Computed values

Compound  Space group  Case  Theory  Electronic DOS in a window of about ±0.4 eV centered on the Fermi energy [states/eV per atom]
monoclinic AlPd<sub>6</sub>Ba<sub>2</sub>B  C2/m  -  optB88-vdW  0.401
tetragonal Co<sub>2</sub>WTi<sub>3</sub>  P4/mmm  -  PBEsol+SOC  0.964
tetragonal Zn<sub>7</sub>PdCa<sub>2</sub>  P-4m2  neutral zinc vacancy (site 5 of 5), simulation box of 30 atoms  r²SCAN+SOC  0.381
tetragonal CoZr<sub>4</sub>P  P4/mcc  cobalt-site rhodium, 1 of 4 replaced  LAK  0.881
Ca5Ge3H  Fmmm  Si substituting for Ge (9-fold site), 1 in 12  r²SCAN+SOC  0.469
tetragonal BiInAu<sub>4</sub>Sb<sub>2</sub>  I4/mmm  bismuth-site arsenic, 1 of 4 replaced  HSE06 hybrid DFT  0.402
tetragonal Au<sub>2</sub>YMg<sub>2</sub>  I4/mmm  gold-site gallium, 1 of 10 replaced  r2SCAN meta-GGA  0.483
monoclinic Sc<sub>6</sub>As<sub>3</sub>SeS<sub>2</sub>  C2/m  neutral scandium vacancy (next to 3 As, 2 S and 1 Se), simulation box of 36 atoms  HSE06 hybrid DFT  0.260